First-principles data

transition-state theory on r2SCAN+rVV10 predicts that the reaction Si-O + H2O → Si-OH + H-O of one molecule with one Si-O bond in Zn2SiO4 with an amorphous structure (at one 1.62 Å bond picked as typical, with the attacked Si bonded to 4 O, and the leaving O to 1 Si and 2 Zn at angles of 120° and 141° to the bond) (remark: not checked against measurements; a learned potential made the glass; other bonds change too; the search is unsure in glasses with a metal; the highest of 2 saddles; includes the molecule's move from another atom, where it may react more easily; rough, as the saddle's unstable mode wasn't resolved; the attacked bond doesn't fully break; no tunnelling or back reaction) has a log10 of the rate constant in s⁻¹ (once the molecule is beside the bond, 400 °C) of 9.4 and a log10 of the rate constant in s⁻¹ (once the molecule is beside the bond, 900 °C) of 10.9.
transition-state theory on r2SCAN+rVV10 gives the reaction RuCp2 → C10H9Ru* + H* (by C-H scission; RuCp2 = bis(cyclopentadienyl)ruthenium) at a full inhibitor layer of bis(dimethylamino)dimethylsilane (bound by SiMe2(NMe2)2 → SiC6H17N2* + ½ H2; 1.9 per nm²) on bare Ru(0001) (1.57 nm² cell, gas at 10 Pa) (remark: not checked against measurements; an unconfirmed saddle; assumes that the H is carried off; the inhibitors move aside, over an unknown barrier; with estimated vibrations) a log10 of the net rate per site in s⁻¹, ignoring competing reactions (150 °C) of -5.4, a log10 of the net rate per site in s⁻¹, ignoring competing reactions (250 °C) of -4.5 and a log10 of the net rate per site in s⁻¹, ignoring competing reactions (350 °C) of -3.8.
optB88-vdW//rev-vdW-DF2 predicts that the reaction Al(N(CH3)2)2F* → Al(N(CH3)2)F* + N(CH3)2* on Al-terminated γ-TiAl(110) (remark: the same calculation in rev-vdW-DF2 missed its lab check) has an activation barrier from the adsorbed reactant of 0.97 eV and an energy of the transition state relative to the gas-phase reactant of -1.97 eV.
TASK on r2SCAN geometries gives P6_3mc GaN with a substitutional Te_N concentration of 6.1×10²⁰ cm⁻³ (1.39% of N sites) (periodic array of neutral dopants, at the undoped r2SCAN lattice, no spin-orbit coupling) (remark: not checked against measurements) a number of free electrons per dopant of 1.
r2SCAN+rVV10 predicts that a free-standing (100) film of 6 cation layers cut from polar orthorhombic (Pca21) HfO2 (polar axis c, 1×2 cell, bare, doped with 2 Al for Hf and 1 O vacancy per 51 Å² cell, dopants in the second cation layer) (remark: this method missed its lab check; the doped film is only metastable; the doped film is only metastable with the dopants in the middle) has a segregation energy from the film's middle (negative if favorable) of -0.478 eV per Al.
r2SCAN-D4//ωB97X-D3(BJ) predicts that the gas-phase dissociative electron attachment e⁻ + MgH(vinyl) → Mg(vinyl) + H⁻ (remark: not checked against measurements) has a thermochemical threshold energy at 0 K of 2.16 eV.
PBE0-D3(BJ)//ωB97X-D3(BJ) predicts that the product complex of the gas-phase abstraction WH2Cp2 + OH → WHCp2 + H2O (doublet) (remark: not checked against measurements; strong spin-orbit coupling is left out) has an enthalpy at 298 K relative to the separated reactants of -206.9 kJ/mol.
scalar-relativistic r2SCAN predicts that the isolated neutral B–Zn diatomic system (lowest electronic state found, spin-unrestricted) has an expectation value of S² (0.35 Å apart) of 0.76, an expectation value of S² (0.4 Å apart) of 0.76, an expectation value of S² (0.45 Å apart) of 0.76, an expectation value of S² (0.5 Å apart) of 0.76, an expectation value of S² (0.6 Å apart) of 3.75 and an expectation value of S² (0.7 Å apart) of 3.75.
HSE06 on r2SCAN+rVV10 geometries predicts that SrTiO3 (perovskite, 4 f.u. cell, 3 Ba in place of Sr) (lowest arrangement found, (001) film clamped to the lattice of LaNiO3, space group P4mm) (remark: not checked against measurements; for one orientation of the dopants) has a calculated band gap of 3.5 eV.
HSE06-D3(BJ)//r2SCAN+rVV10 predicts that bis(cyclopentadienyl)dihydridomolybdenum adsorbed on a-Si3N4 with 4.3 NH2/nm² and 4.3 NH/nm² (1.16 nm² cell) (remark: not checked against measurements; one patch of a glass that a learned potential made; the slab has a lower form) has a molecular adsorption energy (negative if bound) of -0.99 eV.
LDA + Landauer transport predicts that the Σ51 (551)[1-10] symmetric tilt grain boundary in rock-salt TiN (remark: the same calculation in r2SCAN missed its lab check on pure metals' clean boundaries; its magnetic state is unsure) has a specific resistance of 0.534 fΩ m², a mean electron reflection probability of 40.3 % and a Landauer conductance per area of 0.7547 ×10¹⁵ S/m².
r2SCAN on r2SCAN+rVV10 geometries gives a free-standing (111) film of 3 cation layers cut from polar orthorhombic (Pca21) ZrO2 (polar axis c, in-plane lattice relaxed, with areas as cut, bare, faces named by its polarization as cut) (remark: not checked against measurements; the film left that phase as it relaxed, and what it became depends on the search) an excess energy per surface area (mean of both faces, relative to the crystal) of 1.056 J/m², an energy relative to the bulk monoclinic (P21/c) phase of 552.6 meV per cation and a vacuum level at the polarization's positive face minus that at its negative face of 0.00 eV.
r2SCAN ΔSCF on r2SCAN+rVV10 geometries predicts that an I atom (in HfI3; bonded to Hf; accepting an H bond from O; one of 3 alike) of the adsorbed product of the step O-H* + HfI4 → O-HfI3* + HI on α-cristobalite SiO2(101) with 4.9 Q³ silanols/nm² (coverage 0.61 per nm²) (remark: not checked against measurements; the product may have lower forms) has a core-level I 3d5/2 binding-energy shift (relative to I bonded to Hf in gaseous HfI4) of -1.00 eV, an initial-state part of the I 3d5/2 shift (relative to I bonded to Hf in gaseous HfI4) of -0.49 eV and a final-state (screening) part of the I 3d5/2 shift (relative to I bonded to Hf in gaseous HfI4) of -0.51 eV.
PBE0-D3(BJ) gives the gas-phase reaction GeH3(OiPr) → GeH3(OH) + propene (remark: not checked against measurements) an activation enthalpy at 298 K (one step) of 247.7 kJ/mol and an activation entropy at 298 K and 1 bar (one step) of 9 J/(mol K).
rev-vdW-DF2 gives the reaction IrCl(CO)3* → IrCl(CO)2* + CO* on Si-terminated IrSi(011) (axes b < a < c) (remark: it probably has a faster way to split) a Ir-C distance in the transition state (breaking bond) of 2.55 Å, a magnitude of the transition state's imaginary frequency (rigid slab) of 67 cm-1, a net Bader charge on the adsorbate in the transition state of -1.13 e and a zero-point correction to the forward barrier of -0.01 eV.
r2SCAN + spin-orbit coupling predicts that BaSe3Ta (#194) (r2SCAN structure) (remark: without dispersion, so weakly bound layers or chains may lie too far apart) has a ballistic conductance per area (across the (0001) plane) of 0.201 ×10¹⁵ S/m², a ballistic conductance per area (across the (10-10) plane) of 0.0993 ×10¹⁵ S/m², a ballistic conductance per area (across the (11-20) plane) of 0.102 ×10¹⁵ S/m² and a ballistic conductance per area (across the (10-11) plane) of 0.170 ×10¹⁵ S/m².
rev-vdW-DF2 predicts that the reaction MoCp(CO)2* → Mo(CO)2* + (Cp)* on Mo(321) (remark: this method puts whole depositions too far uphill) has a reaction energy (each species adsorbed separately) of -0.50 eV.
r2SCAN+rVV10 with HSE06 band edges gives interstitial Ta in zinc-blende InSb (F-43m) (with the pure elements as reservoirs) (remark: an unsure finite-size correction; a lower state may be missing; not checked against measurements) a formation energy with Fermi level in mid gap of 3.29 eV and a most stable charge with Fermi level in mid gap of 2 e.
r²SCAN gives N on O's site in amorphous Ga-Zn oxide (Ga:Zn = 2:1) (charge -1, as a nitride ion, with N bonded to Ga at 1.83 Å, Ga at 1.91 Å, Zn at 1.94 Å, Zn at 2.20 Å) (remark: a learned potential made the glass) a highest harmonic wavenumber of the defect's atoms, with the host held of 801 cm-1 and a Bader charge of that N of -1.58 e.
r2SCAN+rVV10 gives polar o-Hf0.5Zr0.5O2 with 6.25% of the cations replaced by La and 1.56% of the O sites left vacant as compensation ((001) film at -3% biaxial strain, one quasi-random Hf15Zr15La2O63 cell) a volume per cation site of 32.87 Å³, a mean polar displacement of the anions from their fluorite sites of 0.310 Å and a mean in-plane stress (positive if tensile) of -13.3 GPa.
GGA-PBEsol gives the band of the C-H stretch of CH bonded to two C (5 modes per cell) at the reacting site after the step OH* + aniline → NHPh* + H2O on hydroxylated monoclinic HfO2(-111), with 2.3 terminal OH and 2.3 bridging OH per nm² (1.3 nm² cell) (remark: such values missed their lab check in r2SCAN+rVV10; the product may have lower forms) a harmonic wavenumber (intensity-weighted mean) of 3069 cm-1.
HSE06 on r2SCAN geometries gives an In atom (neighbours O at 2.05, 2.08, 2.16, 2.19 and 2.29 Å; nearest metal In at 3.14 Å; 4.93 Å from the defect) at an O vacancy (charge +1; the missing O was bonded to 1 In, 1 Ga and 2 Zn; nearest metals Ga at 1.8 Å, Zn at 1.9 Å, In at 2.5 Å, Zn at 2.8 Å and Ga at 3.6 Å) in a-InGaZnO4 model prepared by cooling at 3 K/ps (remark: not checked against measurements; a learned potential made the glass; it may ionize in a larger cell; this method's Ga and In couplings were 30 to 70% too small in two measured radicals; the isotropic part lacks core polarization; this form is never the stable one in HSE06) an isotropic ¹¹⁵In hyperfine coupling of 168 MHz, a principal ¹¹⁵In hyperfine value (smallest in size) of 165 MHz, a principal ¹¹⁵In hyperfine value (middle in size) of 165 MHz and a principal ¹¹⁵In hyperfine value (largest in size) of 175 MHz.
LC-ωPBE predicts that a near-interface Si dangling bond backed by three C, SiO2 on 4H-SiC(1-100) (0.2 Å into the 4H-SiC from interface 1, total charge 0, reaction: Si• + H2 → Si-H + H) (remark: one path at one site in one model; a doubtful saddle; no saddle lies above both ends; the same calculation in HSE06 missed its lab check) has an energy of the transition state relative to the neutral dangling bond alone and H2 in the gas of 0.94 eV.
HSE predicts that Mn replacing Ga in wurtzite gallium nitride (#186) (in its lowest form at each charge) (remark: not checked against measurements) has a relaxation volume (charge +1, Fermi level at the valence band top) of -0.2 Å³, a relaxation volume (charge +1, Fermi level at the conduction band bottom) of 5.9 Å³, a slope of the formation energy with tensile biaxial strain in the (001) plane (charge +1, Fermi level at the valence band top) of -55 meV/%, a slope of the formation energy with tensile strain under uniaxial stress along [100] (charge +1, Fermi level at the valence band top, minimum over orientations) of -36 meV/% and a slope of the formation energy with tensile strain under uniaxial stress along [100] (charge +1, Fermi level at the valence band top, maximum over orientations) of 16 meV/%.
r2SCAN + transition-state theory with a kT/h prefactor predicts that V_O near the Al2O3/GaN(0001) interface (1.1 Å into the amorphous Al2O3 from interface 1, the Ga face, (0001), of GaN against Al2O3, total charge 0, reaction: the O vacancy + H2 → 2 H on its cations) (remark: one path at one site in one model; not checked against measurements) has a log10 of the zero-point-corrected forward rate per second (at 125 °C) of 8.0, a log10 of the zero-point-corrected forward rate per second (at 400 °C) of 10.3, a log10 of the zero-point-corrected reverse rate per second (at 125 °C) of -10.3 and a log10 of the zero-point-corrected reverse rate per second (at 400 °C) of -0.6.
RPBE//r2SCAN+rVV10 predicts that the reaction Al* + 3 F* + 3 HCOOH(g) → Al vacancy + Al(HCOO)3(g) + 3 HF(g) at a top Al atom (originally bonded to 2 O and 2 F) on amorphous Al2O3 with 7.2 F per nm² (1.11 nm² cell) (remark: r2SCAN+rVV10 missed its lab check on which materials etch; one patch of a glass that a learned potential made; the surface is metastable, as it has a lower form) has an overall reaction energy per atom removed of 2.13 eV.
r²SCAN predicts that H bound to the Al vacancy in AlOs (#221) (H next to 1 Os and 3 Al, one Os atom moved from its own site to a site of Al) has a shortest H-Os distance of 1.66 Å, a shortest H-Al distance of 2.13 Å and a distance of H from the nearest ideal Os site (a vacated one) of 1.31 Å.
LAK on r2SCAN geometries predicts that a Zn atom (bonded to 4 O; 3.58 Å from the defect) at interstitial H (charge +1; as a hydroxyl; nearest metals Ga at 2.3 Å, Zn at 2.6 Å, Ga at 2.7 Å, Zn at 2.9 Å and Zn at 3.1 Å) in amorphous Ga-Zn oxide (Ga:Zn = 1:5) (remark: such values missed their lab check; a learned potential made the glass) has a quadrupole coupling C_Q of ⁶⁷Zn of -16.1 MHz.
PBEsol on HSE06 geometries gives a germanium–silicon divacancy in zinc-blende Si0.5Ge0.5 (an ordered alloy, charge +1, spin 1/2, about Cs symmetry, nucleus: Si with 4 Ge at 2.39 to 2.43 Å, 3.92 Å from the atom with the most spin, mean of 2 alike) (remark: the isotropic part lacks core polarization) an isotropic ²⁹Si hyperfine coupling a of -11.7 MHz and an axial ²⁹Si hyperfine coupling b (A∥ = a + 2b) of -1.80 MHz.
harmonic transition-state theory on optB88-vdW//rev-vdW-DF2 predicts that surface decomposition of WO2I* to WO2* + I* on the Si termination of tetragonal-phase WSi2(112) (remark: the same calculation in rev-vdW-DF2 missed its lab check on barriers; the surface itself rearranges) has a log10 of the backward rate constant in s⁻¹ (300 °C, per site at unit coverages) of 11.1.
HSE06 on r2SCAN geometries gives an O atom (bonded to 2 In and 1 Ga; 3.38 Å from the defect) at interstitial H (charge -1; as a hydroxyl; nearest metals In at 2.5 Å, In at 2.8 Å, In at 2.8 Å, Ga at 2.8 Å and Zn at 2.9 Å) in amorphous mixed oxide of indium, gallium and zinc in the atomic proportions 10:1:1 (remark: such values missed their lab check; a learned potential made the glass; it may ionize in a larger cell; metals trap two of the electrons, and in HSE06 such forms are almost never as stable as charge +1; includes a lasting rearrangement of the glass) a quadrupole coupling C_Q of ¹⁷O of 5.15 MHz.
r²SCAN gives an O atom (bonded to 2 Ga and 2 Zn at 1.89 to 2.33 Å) in amorphous In-Ga-Zn oxide (In:Ga:Zn = 1:4:1) (defect-free, quenched sample 2) (remark: such values missed their lab check; a learned potential made the glass) a quadrupole coupling C_Q of ¹⁷O of -3.64 MHz and a field-gradient asymmetry η of 0.81.